Rh1 Ti1 [P2/m, monoclinic] by PET-OMat-S (machine-learned potential) (remark: without LO-TO splitting) => highest phonon wavenumber at q = 0 (without LO–TO splitting) 260 1/cm
SrAsH [P21/m] by PET-OMat-S (machine-learned potential) => shear modulus (VRH average) 18.90 GPa, modulus of elasticity (Hill average) 47.52 GPa, Poisson's ratio (Voigt–Reuss–Hill average) 0.257, polycrystalline longitudinal elastic wave velocity v_l 3.796 km/s, polycrystalline transverse sound velocity 2.171 km/s, Debye temperature Θ_D from the average sound velocity 254.1 K
cadmium silicon phosphide chalcopyrite, ε_biax = -0.5% in the (001) plane by r2SCAN meta-GGA => lattice strain Δd/d_0 of the (001) planes 0.600 %
BTaO4 [F-43m] by HSE06 hybrid DFT => calculated band gap 6.43 eV
Ge3Si5 [P-4m2], +2.4% biaxial strain in the (110) plane by HSE12s => calculated band gap 0.65 eV
In2 Rb1 [Imma, orthorhombic] by r2SCAN meta-GGA => lowest q = 0 optical phonon frequency ν_opt (minus sign if imaginary) 51.12 1/cm
Nb2FePtSn2 [I-42d], -1.5% biaxial strain in the (100) plane by PET-OMat-S (machine-learned potential) (remark: without LO-TO splitting) => highest phonon wavenumber at q = 0 (without LO–TO splitting) 272 1/cm
HgBr2 [P3m1] by rVV10 (remark: without LO-TO splitting) => highest phonon wavenumber at q = 0 (without LO–TO splitting) 141 1/cm
niobium oxytriiodide [C2/m, monoclinic] by MACE-MPA-0+D3(BJ) (machine-learned potential) => formation energy -1.36 eV atom⁻¹
Zr3PtSe8 [P-3m1], at 6 GPa by GFN1-xTB (tight binding) (remark: doubtful: it relaxed to a cell whose proportions differ from the given one's by over 8%) => DOS within ~0.4 eV of E_F 1.218 states/eV per atom
Al2 Ba1 [Fd-3m, cubic] by r2SCAN meta-GGA => bulk resistivity at room temperature 33.2 uOhm cm
MgHgSe2 [I-42d] by HSE06 hybrid DFT => average volume per atom 27.8 Å³ per atom